{"formula": "Ba₃Mg₂Bi₃", "sg": "P-4m2, No. 115", "case": "at a pressure of 4.5 GPa", "xc": "PBE+D3", "remark": "doubtful: the average over energy may be far from the value at the Fermi level itself, and can even change the other way", "density of states within about 0.2 eV of the Fermi level [states/eV per atom]": 0.347}
{"formula": "VCoSi", "sg": "Pnma, No. 62", "case": "ε_biax = -1% in the (100) plane", "xc": "PBE", "longest distance from Co to its first shell of neighbours [Å]": 2.293, "strain normal to the (100) plane [%]": 0.873}